Computed values

PBEsol run on aluminium antimonide (AlSb) [F-43m, No. 216], -3% uniaxial deformation along [110] finished: Hill-averaged shear modulus G_H = 29.12 GPa, VRH Young's modulus = 74.75 GPa, E_strained − E_unstrained = 6.842 meV per atom, uniaxial stress (+ tensile, − compressive) = -2.475 GPa, Poisson's ratio (Voigt–Reuss–Hill average) = 0.283 [experimental value: unstrained AlSb (zincblende, F-43m): shear modulus = 31.1 GPa (isotropic polycrystal average), Young's modulus = 79.4 GPa (isotropic polycrystal average), Poisson's ratio = 0.33]
PBEsol run on Fe2SeS3 [Pm] finished: Hill-averaged shear modulus G_H = 125.6 GPa, VRH Young's modulus = 299.4 GPa, ω_max(Γ) of the simulation cell = 450.0 cm^-1, mixing energy relative to FeS2 and FeSe2 in the Pnnm structure = 24.02 meV per atom, Poisson's ratio (Voigt–Reuss–Hill average) = 0.191, v_L (polycrystal) = 7.552 km s⁻¹
PET-OMAD-S (machine-learned potential) run on antifluorite sodium monoxide, at p = 5 GPa finished: Hill-averaged shear modulus G_H = 35.34 GPa, VRH Young's modulus = 90.34 GPa, elastic stiffness constant C11 = 128.8 GPa, elastic stiffness constant C12 = 37.35 GPa, elastic stiffness constant C44 = 29.71 GPa, Poisson's ratio (Voigt–Reuss–Hill average) = 0.278
PBEsol run on diamond (carbon) finished: Hill-averaged shear modulus G_H = 526.0 GPa, VRH Young's modulus = 1136 GPa, elastic stiffness constant C11 = 1069 GPa, elastic stiffness constant C12 = 141.5 GPa, elastic stiffness constant C44 = 572.3 GPa [experimental value: shear modulus = 536 GPa (diamond, isotropic-solid value), Young's modulus = 1140 GPa (diamond, approximate), C11 = 1076 GPa (diamond, single crystal, 293 K, ultrasonic), C12 = 124.5 GPa (diamond, 300 K), C44 = 577 GPa (cubic, single crystal)]